formula; symmetry; case; method; remark; result
Cs₃CuF₆; P-1; at 4 GPa; LDA; -; net magnetization 0.20 μB per atom
Ca₂Co₃Au; R-3m; -; PBEsol; without LO-TO splitting; maximum zone-center phonon frequency (no LO-TO splitting) 242 1/cm
Pb₅S₄Te; C2/m; -; optB88-vdW; doubtful: it includes the strain energy of another functional's geometry; formation energy -0.65 eV atom⁻¹
GaAl2As2Sb; Imm2; -; PBEsol; doubtful; conduction-band effective mass 0.35 m₀
IrPd; P4/mmm; -; HSE06; -; theoretical energy band gap 0.00 eV
HfCu₃S₄; I-42m; -; PET-MAD-S 1.6 (machine-learned potential); -; K0 82 GPa
Na2LaYSe4; P2/m; -; MGGAC; -; theoretical energy band gap 2.78 eV
Ni₂Ge₂STe₃; R3m; on the lattice of Pb2Ge2STe3; MACE-MPA-0 (machine-learned potential); -; softest optical mode frequency at q = 0 (negative if unstable) -39.04 1/cm
NiPtF₆; R-3; +1.5% biaxial strain in the (10-10) plane; SevenNet-0 (machine-learned potential); -; softest optical mode frequency at q = 0 (negative if unstable) 121.5 1/cm
ScAl₅N₆; P3m1; +3% biaxial strain in the (0001) plane; PET-OMAD-S (machine-learned potential); -; "isotropic average of the lattice thermal conductivity tensor at 300 K 80.29 W/mK; 300 K lattice thermal conductivity (LTC) transverse to the c axis 97.93 W/mK; c-axis component of the lattice thermal conductivity tensor at 300 K 45.02 W/mK; direction-averaged lattice contribution to the thermal conductivity at 300 K with every element isotopically pure 80.34 W/mK"
Sn₃Pb₃Si₂; P3m1; +1% biaxial strain in the (0001) plane, other dimensions held; WC; -; average DOS within approximately ±0.2 eV of the Fermi level 0.224 states/eV per atom
CdPt; P4/mmm; -; HSE06; -; theoretical energy band gap 0.00 eV
Mg₄SSe₂Te; P-4m2; -; PBEsol; -; "C33 51.55 GPa; C44 20.14 GPa; Poisson's ratio from the Hill-averaged bulk and shear moduli 0.362; longitudinal sound speed in the polycrystalline material 4.503 km/s; polycrystalline transverse sound velocity 2.095 km/s; ΘD (elastic) 234.8 K"
rhombohedral BaBiO3; R-3; +2.25% biaxial strain in the (11-20) plane; r2SCAN; doubtful: the cells may differ in a second way, such as a distortion that only some of them made, so their differences needn't come from the stated change; theoretical energy band gap 0.35 eV
RhAgCu₂; Fm-3m; -; PBEsol; -; softest optical mode frequency at q = 0 (negative if unstable) 161.0 1/cm
La₂B₂O₄SeS; Cm; -; HSE06; -; theoretical Eg^dir 4.011 eV